HSE06 hybrid DFT predicts that Pd3PtMg2 [Cmmm, No. 65] (+2.25% biaxial strain in the (001) plane, other dimensions held) has a density of electronic states g(E) within roughly 0.2 eV on either side of the Fermi level of 0.285 states/eV per atom, a strain energy of 12.46 meV/atom and a mean in-plane stress σ∥ (positive = tensile) of 5.444 GPa.